First-principles data

Calculations on rhombohedral Rb₃K₂AgSb₂ (space group #166) with revPBE0 yield a calculated energy gap of 1.88 eV. Calculations on tetragonal Ta₂RhPd (space group #123) with LDA yield a calculated energy gap of 0.00 eV. Experiment gives unstrained ZnO (hexagonal) a band gap of 3.3 eV (4 K, direct). With HSE06, we obtain for rock-salt ZnO (-1.5% axial strain along [111] at fixed cross-section) a calculated energy gap of 2.82 eV. Calculations on CsPdBr3 (space group C2/m) with r2SCAN+D3(BJ)-ATM yield a calculated energy gap of 1.46 eV. Calculations on MoPt2-type WPt₂ (+2% (001) biaxial strain) with PBEsol yield a calculated energy gap of 0.00 eV. Calculations on rhombohedral Y₆BiO₁₂ (space group #148) (-3% (112̄0) biaxial strain) with r2SCAN yield a calculated energy gap of 0.00 eV. Calculations on HfTaGe (space group P4/nmm) with HSE06 yield a calculated energy gap of 0.00 eV. With DD-r2SCANH, we obtain for tetragonal KCuO (space group #139) (+1.5% (001) biaxial strain) a calculated energy gap of 3.97 eV.